First-principles data

1. ScAlIn$_{2}$N$_{4}$ (scandium aluminum indium nitride) (#10), -1% biaxial strain in the (001) plane: DFT-PBE first-shell In bond distance (max.) 2.368 Å, lattice strain perpendicular to the (001) planes 0.551 %
2. TaNbC$_{2}$ (tantalum niobium carbide) (#187): rev-vdW-DF2 near-Fermi-level density of states (DOS, window half-width ≈ 0.2 eV) 0.815 states/eV per atom, average band velocity magnitude at E$_{F}$ 3.402 10⁵ m/s
3. O$_{5}$SbTa (#38), -0.8% uniaxial strain along [010]: SevenNet-l3i5 (machine-learned potential) atomic volume 14 A^3/atom
4. Nb2IrNiSi2 (R-3m): vdW-DF-cx E$_{form}$ -0.1 eV per atom
5. Pb2P2S7 (C2), -0.5% uniaxial strain along [001]: DFT-PBE (remark: doubtful: it relaxed to a cell whose proportions differ from the given one's by over 8%) m$_{h}$* (harmonic average over directions) 1.033 mₑ, strain energy 0.027 meV/atom, uniaxial stress σ (positive in tension) -0.093 GPa
6. LiMnRhF$_{6}$ (lithium manganese rhodium fluoride) (#102): PBE+U maximum site-projected spin moment 4.660 μ_B
7. WC-type MoP, -3% uniaxial strain along [11-20], other dimensions held: MACE-MPA-0 (machine-learned potential) strain energy 16.71 meV/atom, uniaxial stress σ (positive in tension) -12.56 GPa
8. La2ScTiO6 (P4/mmm): DFT-PBEsol (remark: doubtful) maximum site-projected spin moment 0.000 μ_B
9. WNi2Al (Fm-3m), on the lattice of TiNi2Al: DFT-PBE lowest zone-center optical phonon frequency (negative if imaginary) 149.2 cm⁻¹
10. Cd3MgSe3Te (P3m1), +1.5% uniaxial strain along [11-20]: GLLB-SC conduction-band effective mass 0.13 mₑ
11. CdZn$_{5}$S$_{6}$ (cadmium zinc sulfide) (#160): DFT-PBEsol atomic volume 20 A^3/atom
12. MgHgZnS$_{3}$ (magnesium mercury zinc sulfide) (#156), -0.8% biaxial strain in the (0001) plane: DFT-PBEsol strain energy 1.012 meV/atom, avg. in-plane stress (+ = tension) -0.835 GPa